We ran scalar-relativistic r2SCAN on an isolated Te⁰–Au⁰ atom pair (lowest-energy state found, with respect to the isolated atoms) (remark: not checked against measurements) and found that its interaction potential at an internuclear distance of 0.4 Å is 8801.1 eV, its interaction potential at an internuclear distance of 0.45 Å is 6144.8 eV, its interaction potential at an internuclear distance of 0.5 Å is 4445.6 eV, its interaction potential at an internuclear distance of 0.6 Å is 2493.3 eV, its interaction potential at an internuclear distance of 0.7 Å is 1442.7 eV and its interaction potential at an internuclear distance of 0.8 Å is 861.5 eV. We ran scalar-relativistic r2SCAN on an isolated Li⁰–As⁰ atom pair (lowest-energy state found, with respect to the isolated atoms) (remark: not checked against measurements) and found that its interaction potential at an internuclear distance of 0.35 Å is 573.6 eV, its interaction potential at an internuclear distance of 0.4 Å is 419.0 eV, its interaction potential at an internuclear distance of 0.45 Å is 313.4 eV, its interaction potential at an internuclear distance of 0.5 Å is 236.8 eV, its interaction potential at an internuclear distance of 0.6 Å is 136.6 eV and its interaction potential at an internuclear distance of 0.7 Å is 80.84 eV. When an isolated Nb⁰–Cd⁰ atom pair (lowest-energy state found, with respect to the isolated atoms) is calculated with scalar-relativistic Hartree-Fock (remark: not checked against measurements), the interaction potential at an internuclear distance of 1.3 Å is 65.29 eV, the interaction potential at an internuclear distance of 1.4 Å is 45.26 eV, the interaction potential at an internuclear distance of 1.5 Å is 31.69 eV, the interaction potential at an internuclear distance of 1.6 Å is 22.37 eV, the interaction potential at an internuclear distance of 1.8 Å is 11.40 eV and the interaction potential at an internuclear distance of 2 Å is 5.918 eV. When an isolated Kr⁰–I⁰ atom pair (lowest-energy state found, with respect to the isolated atoms) is calculated with scalar-relativistic PBE0 (remark: not checked against measurements), the interaction potential at an internuclear distance of 3.5 Å is 0.000 eV. We ran scalar-relativistic PBE0 on an isolated pair of neutral Cl and Hg atoms (lowest electronic state found, relative to the separate atoms) (remark: not checked against measurements) and found that its interaction potential at an internuclear distance of 0.3 Å is 7929.1 eV, its interaction potential at an internuclear distance of 0.35 Å is 5343.8 eV, its interaction potential at an internuclear distance of 0.4 Å is 3712.8 eV, its interaction potential at an internuclear distance of 0.45 Å is 2635.8 eV, its interaction potential at an internuclear distance of 0.5 Å is 1915.6 eV and its interaction potential at an internuclear distance of 0.6 Å is 1081.4 eV. We ran scalar-relativistic PBE0 on an isolated neutral Be–Be atom pair (lowest-energy state found, with respect to the isolated atoms) (remark: not checked against measurements) and found that its interaction potential at an internuclear distance of 2 Å is -0.144 eV and its interaction potential at an internuclear distance of 2.2 Å is -0.339 eV. When an isolated Sc⁰–W⁰ atom pair (lowest-energy state found, with respect to the isolated atoms) is calculated with scalar-relativistic MP2 (remark: not checked against measurements), the interaction potential at an internuclear distance of 0.9 Å is 215.7 eV. When an isolated Rb⁰–Rh⁰ atom pair (lowest-energy state found, with respect to the isolated atoms) is calculated with scalar-relativistic ωB97M-V (remark: not checked against measurements), the interaction potential at an internuclear distance of 0.3 Å is 10080.9 eV, the interaction potential at an internuclear distance of 0.35 Å is 6804.8 eV, the interaction potential at an internuclear distance of 0.4 Å is 4835.9 eV, the interaction potential at an internuclear distance of 0.45 Å is 3415.5 eV, the interaction potential at an internuclear distance of 0.5 Å is 2443.9 eV and the interaction potential at an internuclear distance of 0.6 Å is 1360.1 eV. We ran scalar-relativistic MP2 on an isolated Li⁰–Y⁰ atom pair (lowest-energy state found, with respect to the isolated atoms) (remark: not checked against measurements) and found that its interaction potential at an internuclear distance of 0.35 Å is 753.5 eV, its interaction potential at an internuclear distance of 0.4 Å is 548.3 eV, its interaction potential at an internuclear distance of 0.45 Å is 403.2 eV, its interaction potential at an internuclear distance of 0.5 Å is 301.2 eV, its interaction potential at an internuclear distance of 0.6 Å is 177.2 eV and its interaction potential at an internuclear distance of 0.7 Å is 111.4 eV. We ran scalar-relativistic r2SCAN on an isolated pair of neutral Ni and W atoms (lowest electronic state found, relative to the separate atoms) (remark: not checked against measurements) and found that its interaction potential at an internuclear distance of 0.8 Å is 397.5 eV and its interaction potential at an internuclear distance of 0.9 Å is 229.1 eV. We ran scalar-relativistic Hartree-Fock on an isolated O⁰–Se⁰ atom pair (lowest-energy state found, with respect to the isolated atoms) (remark: not checked against measurements) and found that its interaction potential at an internuclear distance of 0.45 Å is 767.1 eV, its interaction potential at an internuclear distance of 0.5 Å is 563.8 eV, its interaction potential at an internuclear distance of 0.6 Å is 324.9 eV, its interaction potential at an internuclear distance of 0.7 Å is 197.7 eV, its interaction potential at an internuclear distance of 0.8 Å is 117.9 eV and its interaction potential at an internuclear distance of 0.9 Å is 67.51 eV. When an isolated pair of neutral N and Cd atoms (lowest electronic state found, relative to the separate atoms) is calculated with scalar-relativistic CCSD(T) (remark: not checked against measurements), the interaction potential at an internuclear distance of 1 Å is 51.80 eV, the interaction potential at an internuclear distance of 1.1 Å is 33.17 eV, the interaction potential at an internuclear distance of 1.2 Å is 21.27 eV, the interaction potential at an internuclear distance of 1.3 Å is 13.56 eV, the interaction potential at an internuclear distance of 1.4 Å is 8.546 eV and the interaction potential at an internuclear distance of 1.5 Å is 5.325 eV. When an isolated P⁰–Cu⁰ atom pair (lowest-energy state found, with respect to the isolated atoms) is calculated with scalar-relativistic MP2 (remark: not checked against measurements), the interaction potential at an internuclear distance of 0.2 Å is 8294.3 eV, the interaction potential at an internuclear distance of 0.25 Å is 5200.4 eV, the interaction potential at an internuclear distance of 0.3 Å is 3399.5 eV, the interaction potential at an internuclear distance of 0.35 Å is 2291.5 eV, the interaction potential at an internuclear distance of 0.4 Å is 1587.5 eV and the interaction potential at an internuclear distance of 0.45 Å is 1136.5 eV. We ran scalar-relativistic PBE0 on an isolated Mg⁰–P⁰ atom pair (lowest-energy state found, with respect to the isolated atoms) (remark: not checked against measurements) and found that its interaction potential at an internuclear distance of 0.4 Å is 872.8 eV, its interaction potential at an internuclear distance of 0.45 Å is 673.1 eV, its interaction potential at an internuclear distance of 0.5 Å is 520.9 eV, its interaction potential at an internuclear distance of 0.6 Å is 294.8 eV, its interaction potential at an internuclear distance of 0.7 Å is 173.3 eV and its interaction potential at an internuclear distance of 0.8 Å is 107.6 eV. We ran scalar-relativistic r2SCAN on an isolated pair of neutral Ar and Os atoms (lowest electronic state found, relative to the separate atoms) (remark: not checked against measurements; lacks spin-orbit coupling, which matters here) and found that its interaction potential at an internuclear distance of 1.6 Å is 10.81 eV, its interaction potential at an internuclear distance of 1.8 Å is 4.805 eV, its interaction potential at an internuclear distance of 2 Å is 2.366 eV, its interaction potential at an internuclear distance of 2.2 Å is 1.076 eV, its interaction potential at an internuclear distance of 2.4 Å is 0.491 eV and its interaction potential at an internuclear distance of 2.6 Å is 0.219 eV. We ran scalar-relativistic PBE0 on an isolated pair of neutral K and Zn atoms (lowest electronic state found, relative to the separate atoms) (remark: not checked against measurements) and found that its interaction potential at an internuclear distance of 0.2 Å is 10633.2 eV, its interaction potential at an internuclear distance of 0.25 Å is 6523.7 eV, its interaction potential at an internuclear distance of 0.3 Å is 4196.1 eV, its interaction potential at an internuclear distance of 0.35 Å is 2838.3 eV, its interaction potential at an internuclear distance of 0.4 Å is 2012.2 eV and its interaction potential at an internuclear distance of 0.45 Å is 1477.0 eV. We ran scalar-relativistic CCSD(T) on an isolated C⁰–Hf⁰ atom pair (lowest-energy state found, with respect to the isolated atoms) (remark: not checked against measurements; lacks spin-orbit coupling, which matters here) and found that its interaction potential at an internuclear distance of 0.8 Å is 120.3 eV, its interaction potential at an internuclear distance of 0.9 Å is 69.23 eV, its interaction potential at an internuclear distance of 1 Å is 39.61 eV, its interaction potential at an internuclear distance of 1.2 Å is 11.45 eV, its interaction potential at an internuclear distance of 1.3 Å is 4.944 eV and its interaction potential at an internuclear distance of 1.4 Å is 0.812 eV. When an isolated P⁰–Tl⁰ atom pair (lowest-energy state found, with respect to the isolated atoms) is calculated with scalar-relativistic LDA (remark: not checked against measurements), the interaction potential at an internuclear distance of 0.6 Å is 985.4 eV, the interaction potential at an internuclear distance of 0.7 Å is 591.6 eV, the interaction potential at an internuclear distance of 0.8 Å is 359.3 eV and the interaction potential at an internuclear distance of 0.9 Å is 219.8 eV. We ran scalar-relativistic CCSD(T) on an isolated Ca⁰–W⁰ atom pair (lowest-energy state found, with respect to the isolated atoms) (remark: not checked against measurements; lacks spin-orbit coupling, which matters here; less sure, as one determinant describes the pair poorly) and found that its interaction potential at an internuclear distance of 2 Å is 2.289 eV. We ran scalar-relativistic PBE0 on an isolated F⁰–Au⁰ atom pair (lowest-energy state found, with respect to the isolated atoms) (remark: not checked against measurements) and found that its interaction potential at an internuclear distance of 0.25 Å is 6846.2 eV, its interaction potential at an internuclear distance of 0.3 Å is 4398.1 eV, its interaction potential at an internuclear distance of 0.35 Å is 2944.5 eV, its interaction potential at an internuclear distance of 0.4 Å is 2051.8 eV, its interaction potential at an internuclear distance of 0.45 Å is 1471.1 eV and its interaction potential at an internuclear distance of 0.5 Å is 1071.4 eV. We ran scalar-relativistic Hartree-Fock on an isolated Y⁰–Zr⁰ atom pair (lowest-energy state found, with respect to the isolated atoms) (remark: not checked against measurements) and found that its interaction potential at an internuclear distance of 2.2 Å is 1.530 eV and its interaction potential at an internuclear distance of 2.4 Å is 0.429 eV. When an isolated Ir⁰–Bi⁰ atom pair (lowest-energy state found, with respect to the isolated atoms) is calculated with scalar-relativistic PBE0 (remark: not checked against measurements; lacks spin-orbit coupling, which matters here), the interaction potential at an internuclear distance of 1.2 Å is 160.0 eV, the interaction potential at an internuclear distance of 1.3 Å is 104.1 eV, the interaction potential at an internuclear distance of 1.4 Å is 67.34 eV, the interaction potential at an internuclear distance of 1.5 Å is 42.48 eV, the interaction potential at an internuclear distance of 1.6 Å is 25.80 eV and the interaction potential at an internuclear distance of 1.8 Å is 7.796 eV. We ran scalar-relativistic MP2 on an isolated pair of neutral C and K atoms (lowest electronic state found, relative to the separate atoms) (remark: not checked against measurements) and found that its interaction potential at an internuclear distance of 1.4 Å is 5.339 eV, its interaction potential at an internuclear distance of 1.5 Å is 3.773 eV, its interaction potential at an internuclear distance of 1.6 Å is 2.621 eV, its interaction potential at an internuclear distance of 1.8 Å is 0.639 eV, its interaction potential at an internuclear distance of 2 Å is -0.979 eV and its interaction potential at an internuclear distance of 2.2 Å is -1.778 eV. When an isolated Xe⁰–Au⁰ atom pair (lowest-energy state found, with respect to the isolated atoms) is calculated with scalar-relativistic LDA (remark: not checked against measurements), the interaction potential at an internuclear distance of 0.9 Å is 556.7 eV, the interaction potential at an internuclear distance of 1 Å is 351.4 eV, the interaction potential at an internuclear distance of 1.1 Å is 223.3 eV, the interaction potential at an internuclear distance of 1.2 Å is 143.0 eV, the interaction potential at an internuclear distance of 1.3 Å is 92.37 eV and the interaction potential at an internuclear distance of 1.4 Å is 60.02 eV.